DFT results

- potassium strontium zinc sulfide K2SrZn2S4 [C2/m, No. 12], (010) face, slab thickness = 8.0 Å: DFT-PBEsol E_vac − E_VBM 4.17 eV
- Na4InBr5 [I4/m]: DFT-HSE06 unit-cell parameter a 9.724 Å, unit-cell edge length c 6.221 Å, density ρ 3.424 g/cm³, mean nearest-neighbour (NN) spacing 2.968 Å, minimum interatomic distance 2.933 Å
- intermetallic Ti5Co6Ni(001) surface [Immm, No. 71], slab thickness = 5.9 Å: r2SCAN+rVV10 (remark: doubtful: it includes the strain energy of another functional's geometry) surface energy γ 2.71 J m-2
- intermetallic Ag9In2Bi [P4/mmm, No. 123], Vac_Ag^{0} center (site 2 of 4), 24-atom simulation cell, with respect to the elemental phases: DFT-r2SCAN E_f 0.61 eV
- InGeS3, Te_S center in a sheet, 4.17% Te doping: DFT-HSE06 (remark: doubtful) E_vac − E_VBM 6.82 eV
- intermetallic FeIr6Pt [P4/mmm, No. 123], Vac_Ir^{0} center (next to 8 Ir and 4 Pt), 32-atom simulation cell, with respect to the elemental phases: DFT-r2SCAN E_f 0.96 eV
- sodium palladium hydride Na2PdH4 [I4/mmm, No. 139], (101) face, slab thickness = 12.3 Å: mTASK E_vac − E_VBM 4.82 eV
- intermetallic CaMg4Ag2(001) surface [P42/mnm, No. 136], slab thickness = 4.5 Å: DFT-HSE06 computed electronic band gap 0.00 eV
- barium arsenide Ba5As2 [C2/c, No. 15], (001) face, slab thickness = 4.3 Å: DFT-PBEsol computed electronic band gap 0.00 eV
- zinc titanium oxide Zn2TiO4 [Fd-3m, No. 227], Vac_Ti^{0} center, 28-site supercell: DFT-r2SCAN total magnetic moment per cell 4 μB, maximum site-projected spin moment 0.693 μB
- TiMo3S5Se3 [Cm, No. 8]: HSE12s average DOS within approximately ±0.4 eV of the Fermi level 0.195 states/eV per atom
- ZrGeO4 [I41/a, No. 88], Se_Ge center, 1-in-4 replacement: r2SCAN+rVV10 substitution energy E_sub 5.00 eV